LAK on r2SCAN geometries gives an O atom (neighbours Ga at 1.85 Å (which has 4 O), Zn at 2.05 Å (4 O), In at 2.20 Å (5 O), Zn at 2.26 Å (4 O); 2.93 Å from the defect) at an O vacancy holding one H (charge +1; as H on metal; the missing O was bonded to 2 Ga and 1 Zn; nearest metals Ga at 1.9 Å, Zn at 2.4 Å, Ga at 2.9 Å, Ga at 3.0 Å and In at 3.5 Å) in amorphous InGaZnO4 (remark: such values missed their lab check; a learned potential made the glass) a quadrupole coupling C_Q of ¹⁷O of -1.36 MHz and a field-gradient asymmetry η of 0.40.